Simulation summary

Crystal & Symmetry & Case & Theory & Result \\
\hline
MoTiGe2 & No. 187 & +2.4% equibiaxial strain in (0001) & PBEsol+SOC & density of states N(E) averaged over approximately E_F ± 0.2 eV 0.694 states/eV per atom; mean Fermi speed 3.412 10⁵ m/s \\
SnZrSe4 & - & sheet & DFT (PBE) & density of states N(E) averaged over approximately E_F ± 0.2 eV 0.208 states/eV per atom \\